Simulation summary

Within r²SCAN, Ba2MgPt4Ge3 (P-4m2) is found to have a Ba-5d N(EF) per eV per Ba atom of 0.65, a Pt-5d N(EF) per eV per Pt atom of 0.37, a Ge-4s N(EF) per eV per Ge atom of 0.051 and a Ge-4p N(EF) per eV per Ge atom of 0.74.
Within HSE06, Ni₂SnGe (P6̄m2) is found to have a calculated band-gap energy of 0.00 eV.
Ra₂UPuO₆ (Fm3̄m) was studied in r²SCAN+U, where its E above hull equals 0.0 meV per atom and its D_calc equals 9.52 g/cm³.
Ti₂PtIn (P4/mmm) was studied in r²SCAN, where its incompressibility equals 148 GPa.